## amorphous HfO2 with 6.7 OH per 100 Å² of surface, HfCl4 adsorbed on a full inhibitor layer of (dimethylamino)trimethylsilane (bound by SiMe3(NMe2) + H* → SiC3H9* + C2H7N; 2.5 per nm²), less one molecule per cell,, cell footprint 1.19 nm²
r²SCAN+rVV10 results
remark: not checked against measurements; includes a rearrangement of the surface; one patch of a glass that a learned potential made
E_ads of the molecule (negative = bound): -2.41 eV

## an uncharged 180° domain wall in an SnS-type monolayer of SnS, at +2% strain along the armchair axis with the other axis held, started between two rows, two walls per 6 cells
r²SCAN+rVV10 results
remark: not checked against measurements; the wall may be at a saddle, and functionals differ widely
domain wall formation energy (< 0 when stripe domains are lower in energy): 68.99 meV/Å
peak polar displacement between the walls normalised to that of the uniformly polarised layer: 1.01

## gas-phase dissociative ionization e⁻ + SiMe3(CH2Ph) → SiMe3⁺ + CH2Ph + 2 e⁻
ωB97M-V//ωB97X-D3(BJ) results
remark: not checked against measurements
thermochemical threshold at 0 K: 9.59 eV

## hydroxylated monoclinic ZrO2(-111), with 4.5 bridging OH per nm², tetrakis(dimethylamido)hafnium adsorbed on a full inhibitor layer of butanal (bound by butanal + H* → C4H9O*; 3.0 per nm²), 1.33 nm² cell
r²SCAN+rVV10 results
remark: not checked against measurements
E_ads of the molecule (negative = bound): -0.80 eV

## the gas-phase dissociative electron attachment e⁻ + 1-C6H12 → nPr⁻ + allyl, parent molecule: 1-hexene, allyl: allyl radical
r²SCAN-D4//ωB97X-D3(BJ) results
remark: not checked against measurements
thermochemical threshold at 0 K: 2.87 eV

## copper dialuminide [No. 140], N trapped at a vacancy of Cu, Cu vacancy creation plus N insertion beside 4 Al, chemical potentials set by N2 gas and pure copper
DFT-r2SCAN results
remark: not checked against measurements
solution energy E_sol excluding zero-point energy: -0.55 eV
dissolution energy including zero-point vibrational energy: -0.52 eV

## alpha-silicon nitride [No. 159], Ti_Si, Wyckoff 6c, CN = 4 (N), d_avg = 1.74 Å
r²SCAN with HSE06 band edges results
remark: the carriers may be the host's own; a charge may not be stable; this method missed its lab check
lowest thermodynamically stable charge state: -2 e

## Si-terminated NiSi2(111) with an adlayer of NO, 1.15 nm² of surface per periodic cell
r²SCAN+rVV10//rev-vdW-DF2 results
remark: not checked against measurements; the surface itself rearranges; lies above a mixture of thinner and denser layers in rev-vdW-DF2; may be too high, as it was run without spin
average chemisorption or physisorption energy per adsorbate at 3.5 per nm², negative if bound: -1.72 eV
average chemisorption or physisorption energy per adsorbate at 5.2 per nm², negative if bound: -1.98 eV